With B2GP-PLYP-D3(BJ)//ωB97X-D3(BJ), we obtain for dissociative electron attachment to gas-phase SO<sub>2</sub>Br yielding O⁻ and SOBr (remark: not checked against measurements) a thermochemical threshold energy at 0 K of 2.28 eV.